ωB97M-V/C-PCM//B3LYP-D4 run on the aqueous cleavage of the Al-O bond of Al(OH)2(H2O)-OAl(OH)2(H2O) (a cluster model of Al2O3) by HO2⁻ (keeping its O-O bond), 3 further explicit waters, etchant at 1 mol/L, a path on which the metal first binds the new group (remark: this method missed its lab check; includes the metal's uptake of water; the metal may hold too few waters; forms with a further bridge, which can be much lower, were left out) finished: Gibbs energy of the first intermediate relative to the separated reactants (with the bond whole and a new group other than water on the metal, 25 °C) = -49.2 kJ/mol
RPBE on rescaled rev-vdW-DF2 geometries run on F at a subsurface interstitial site of the Al/Ru-terminated RuAl(110) surface, the most weakly bound atom of an adsorbed layer of 5.3 F atoms/nm² (4 per cell), with the others left on the surface, most stable site up to 2.15 Å deep (remark: the same calculation in rev-vdW-DF2 missed its lab check on pure metals) finished: energy relative to F on the surface = 4.18 eV
r2SCAN + transition-state theory with a kT/h prefactor run on vacant N site close to the coherent, pseudomorphic Al0.25Ga0.75N/GaN(0001) interface, 3.5 Å into the Al0.25Ga0.75N from interface 1, the Ga face, (0001), of GaN against Al0.25Ga0.75N, total charge +1, reaction: the N vacancy + H2 → 2 H on its cations (remark: one path at one site in one model; the H2 is bound to the site; not checked against measurements) finished: log10 of the zero-point-corrected reverse rate per second (at 125 °C) = -9.7, log10 of the zero-point-corrected reverse rate per second (at 400 °C) = -0.2
PBEsol on HSE06 geometries run on 3C-SiC [F-43m, cubic], Rh_Si center, 3C polytype, charge 0, spin 1/2, about C3v symmetry, nucleus: Si with 4 C at 1.86 to 1.89 Å, 3.12 Å from the atom with the most spin, mean of 3 alike finished: net spin on the atom (in its Voronoi cell) = 0.018 electrons
B2GP-PLYP-D3(BJ)//ωB97X-D3(BJ) run on the gas-phase dissociation WCl5(NiPr2) → WCl4(NiPr2) + Cl (remark: not checked against measurements) finished: bond dissociation energy at 0 K = 2.12 eV
RPBE ΔSCF on r2SCAN+rVV10 geometries run on adsorbate-free W (110) facet, surface W atom (bonded to H and 10 W, and to Se of the adsorbate; 0.1 Å above the adsorbate-free surface's top heavy atom) beside reacted H2Se (split into Se (on W) and 2 × H (on W)), coverage 0.88 per nm² (remark: its lab check passed, but had no case like this; other products may be lower) finished: core-level W 4f7/2 binding energy (from the Fermi level, calibrated to one measured line) = 31.39 eV, core-level W 4f7/2 binding-energy shift (relative to the substrate's own line) = 0.00 eV
PBE0-D3(BJ)/SMD//B3LYP-D4 run on aqueous cleavage of the Ge-Ge bond of Ge(GeH3)(OH)2-GeH3 (a cluster model of germanium) by two HF, 3 further explicit waters, etchant at 1 mol/L, its parts already together, associative path (remark: this method missed its lab check) finished: Gibbs energy of the reactant complex relative to the separated reactants (25 °C) = 11.9 kJ/mol
HSE06 on r2SCAN geometries run on a-SiOₓ with x = 1.75 and one extra La atom, charge 0, mean over cells' lowest sites (remark: not checked against measurements; the glass is a bond-switching model) finished: solution energy (against a free La atom) = -3.26 eV
a mean-field microkinetic model on r2SCAN+rVV10//rev-vdW-DF2 (worse than guessing on published processes) run on NiCp2/Al(C2H5)3 thermal ALD process for Ni2Al3 on Al-terminated Ni2Al3(10-11), doses: 10 Pa for 2 s then 100 Pa for 10 s, with 5 s purges (remark: this model missed its lab check; the model has no sink for the precursor's carbon, so any that stays limits growth; no growth of Ni2Al3; that may be false, as this functional puts deposition too far uphill) finished: net Al growth per cycle (100 °C) = 0.00 atoms/nm², net Ni growth per cycle (100 °C) = 0.00 atoms/nm²
r2SCAN+rVV10 run on hexagonal La2O3(0001) with no adsorbed species, ligand transfer O* + SOCl2 → O-SOCl* + Cl*, which hands Cl to a top La atom (originally bonded to 6 O), 1.20 nm² cell finished: Cl-La distance at the transition state (a bond that the reaction forms) = 3.64 Å, S-O distance at the transition state (a bond that the reaction forms) = 1.79 Å, S-Cl distance at the transition state (a bond that the reaction breaks) = 2.31 Å, lower bound on the transition state's imaginary frequency = 17 cm-1
optB86b-vdW on r2SCAN geometries run on cubic Rh [Fm-3m, cubic], beryllium diffusing by the vacancy mechanism, on Rh's site, paired with a vacancy of Rh (remark: the same calculation in r2SCAN missed its lab check on differences between solutes) finished: activation energy of diffusion with equilibrium vacancies = 3.21 eV, activation energy of diffusion at a fixed vacancy concentration = 1.17 eV
BEEF-vdW on rescaled rev-vdW-DF2 geometries run on F at a subsurface interstitial site of the Si/Ti-terminated Ti5Si3(0001) surface, the most weakly bound atom of an adsorbed layer of 4.2 F atoms/nm² (2 per cell), with the others left on the surface, most stable site up to 2.15 Å deep (remark: the same calculation in rev-vdW-DF2 missed its lab check on pure metals; run without spin, though it may be magnetic) finished: energy relative to F on the surface = 0.83 eV
r2SCAN run on amorphous indium gallium zinc oxide with an atomic ratio of In:Ga:Zn = 1:4:1, O atom (bonded to 1 In and 2 Ga; 3.31 Å from the defect) at an O vacancy holding one H (charge +1; as H on metal; the missing O was bonded to 1 In, 1 Ga and 2 Zn; nearest metals Zn at 1.9 Å, Zn at 1.9 Å, In at 2.2 Å, Ga at 2.5 Å and Ga at 3.6 Å) (remark: such values missed their lab check; a learned potential made the glass) finished: quadrupole coupling C_Q of ¹⁷O = 5.03 MHz, field-gradient asymmetry η = 0.59
r2SCAN run on amorphous indium gallium zinc oxide with an atomic ratio of In:Ga:Zn = 4:1:1, O atom (bonded to 1 In and 2 Ga; 3.24 Å from the defect) at an O vacancy holding one H (charge -1; as H on metal; the missing O was bonded to 2 In, 1 Ga and 1 Zn; nearest metals In at 1.7 Å, Ga at 1.8 Å, Zn at 2.3 Å, In at 2.5 Å and Zn at 3.8 Å) (remark: not checked against measurements; a learned potential made the glass; metals trap two of the electrons, and in HSE06 such forms are almost never as stable as charge +1; without the cell's charged background, about 0.2 eV higher per unit of positive charge; with the core hole its sign may differ) finished: initial-state O 1s binding-energy shift (relative to its element's mean in the defect-free film) = 0.16 eV, initial-state O 1s binding-energy shift (relative to the same atom without the defect) = -0.09 eV
RPBE run on GB diffusion of S in the Σ5 (310)[001] symmetric tilt GB of fcc Au (remark: the same calculation in r2SCAN missed its lab check; may depend on the cell's width) finished: migration barrier of the pair of substitutional S and a vacancy on Au sites (along [1-30]) = 0.58 eV
PBE0-D3(BJ) on r2SCAN+rVV10 geometries run on a-Hf2Si2O5N2, reaction Hf-O + NH3 → Hf-NH2 + H-O of one molecule with one Hf-O bond, at one 2.33 Å bond picked as typical, with the attacked Hf bonded to 5 O and 2 N, and the leaving O to 1 Si and 2 Hf at angles of 87° and 108° to the bond (remark: a learned potential made the glass; the attacked bond doesn't fully break) finished: calculated gap of the cell at Γ (at the transition state) = 5.15 eV, calculated gap of the cell at Γ (in the product) = 5.17 eV